## Sn4CSi3 (space group Amm2), -1% biaxial strain parallel to (001)
r2SCAN meta-GGA results
d_max from C to its first coordination shell: 2.371 Å
perpendicular strain ε⊥ along the (001) normal: 0.893 %

## C6H10S2 (space group P2_1/c), -1.5% biaxial strain parallel to (001)
HSE06+D3 results
d_max from C to its first coordination shell: 1.095 Å

## Cr2V2C3 (space group C2/m), +1% biaxial strain parallel to (001)
r2SCAN meta-GGA results
d_max from C to its first coordination shell: 2.078 Å
perpendicular strain ε⊥ along the (001) normal: -0.506 %

## C9H5N (space group P-1)
r²SCAN+D3(BJ) results
d_max from C to its first coordination shell: 1.409 Å

## C3Si7 (space group Cm), +2.4% biaxial strain in the (001) plane
r2SCAN meta-GGA results
d_max from C to its first coordination shell: 2.052 Å
perpendicular strain ε⊥ along the (001) normal: -1.244 %

## alpha-CF4 (space group C2/c), under 1.5 GPa pressure
HSE06+D3 results
d_max from C to its first coordination shell: 1.325 Å
volumetric strain: -11.53 %

## C5FeO5 (space group C2/c), under 0.5 GPa pressure
HSE06+D3 results
d_max from C to its first coordination shell: 1.146 Å
volumetric strain: -4.920 %

## C6H8N2O2 (space group P2_1/c), under 1.5 GPa pressure
r²SCAN+D3(BJ) results
d_max from C to its first coordination shell: 1.473 Å
volumetric strain: -7.784 %

## C7H10N2O2 (space group P-1), under 2 GPa pressure
r²SCAN+D3(BJ) results
d_max from C to its first coordination shell: 1.531 Å

## C10H6Se2 (space group P-1), +1% biaxial strain parallel to (001)
HSE06+D3 results
d_max from C to its first coordination shell: 1.437 Å

## C4H2N10O7 (space group Pc), under 3 GPa pressure
rVV10 results
d_max from C to its first coordination shell: 1.444 Å
volumetric strain: -10.61 %

## C5H3I2N (space group Fmm2), +1.5% axial strain in the [100] direction
HSE06+D3 results
d_max from C to its first coordination shell: 1.386 Å
average transverse strain: -0.121 %

## C28H24N2O4S4 (space group P-1), under 2 GPa pressure
r²SCAN+D3(BJ) results
d_max from C to its first coordination shell: 1.478 Å

## C18H10Cl2O2S2 (space group P-1), at 3 GPa
r²SCAN+D3(BJ) results
d_max from C to its first coordination shell: 1.483 Å
volumetric strain: -12.86 %

## C2I4O2Pt2 (space group C2/c), at 6 GPa
HSE06+D3 results
d_max from C to its first coordination shell: 1.137 Å
volumetric strain: -26.95 %

## C3Se8 (space group P-1), at 1.5 GPa
r²SCAN+D3(BJ) results
d_max from C to its first coordination shell: 1.861 Å
volumetric strain: -7.786 %

## C4OS5 (space group Pc), under 4 GPa pressure
HSE06+D3 results
d_max from C to its first coordination shell: 1.717 Å
volumetric strain: -21.54 %

## C10H8Cl2CuI2N2 (space group P-1), +1.5% axial strain in the [100] direction
r²SCAN+D3(BJ) results
d_max from C to its first coordination shell: 1.388 Å
average transverse strain: -0.314 %

## phenanthrene (C14H10), under 6 GPa pressure
r²SCAN+D3(BJ) results
d_max from C to its first coordination shell: 1.439 Å
volumetric strain: -20.37 %

## C8H14O4 (space group P1), at 0.5 GPa
rVV10 results
d_max from C to its first coordination shell: 1.540 Å
volumetric strain: -3.232 %

## C4H12I4N2 (space group P-1)
HSE06+D3 results
d_max from C to its first coordination shell: 1.091 Å

## C8H20AsLiO4 (space group C2/c), under 12 GPa pressure
r²SCAN+D3(BJ) results
d_max from C to its first coordination shell: 1.095 Å
volumetric strain: -30.81 %

## C24H16F4I2N2 (space group P-1), +2.4% axial strain in the [010] direction
rVV10 results
d_max from C to its first coordination shell: 1.511 Å
average transverse strain: -0.930 %

## C6HBr2N3O6 (space group C2), at 4.5 GPa
r²SCAN+D3(BJ) results
d_max from C to its first coordination shell: 1.465 Å
volumetric strain: -16.24 %